First-principles data

K2AgMnF6 (Fm-3m) by DFT-PBE → electronic density of states near the Fermi level (within about 0.2 eV) 0.224 states/eV per atom, near-EF spin polarization 100 %, maximum site-projected spin moment 3.771 μB